Calculated properties

Sc$_{5}$AlN$_{6}$ (Pmmm) was studied in r2SCAN, where its average volume per atom equals 10.9 A^3/atom.
Hf$_{2}$Si (I4/mcm) was studied in r2SCAN, where its unit cell dimension a equals 6.559 angstrom, its c equals 5.169 angstrom, its density equals 11.50 g/cm3, its ⟨d$_{NN}$⟩ equals 2.723 angstrom, its min. Si–1NN distance equals 2.584 angstrom and its maximum distance from Si to its first-shell neighbors equals 2.793 angstrom. Measurements on Hf2Si (I4/mcm) find a = 6.48, c = 5.21 Å (tetragonal) and a density of 11.7 g/cm³ (C16, X-ray density).
Sr$_{2}$NF (R-3m) was studied in PBEsol, where its elastic constant C$_{33}$ equals 88.72 GPa, its elastic constant C$_{44}$ equals 29.41 GPa, its Poisson's ratio (Voigt–Reuss–Hill average) equals 0.250, its isotropic aggregate V$_{P}$ equals 4.818 km s⁻¹, its polycrystalline shear wave velocity equals 2.782 km s⁻¹ and its θ$_{D}$^el equals 348.0 K.
Within SevenNet-l3i5+D3(BJ) (machine-learned potential), CsRbAs2F8 (C2) is found to have a polycrystalline shear wave velocity of 1.240 km s⁻¹ and a θ$_{D}$^el of 152.0 K.